DFT-r2SCAN run on Th diffusion along the Σ9 (221)[1-10] symmetric tilt grain boundary in fcc Ir (remark: this method missed its lab check) finished: energy of the substitutional Th above the most stable state of Th there = 1.10 eV, energy of the pair of substitutional Th and a vacancy on Ir sites above the most stable state of Th there = 0.00 eV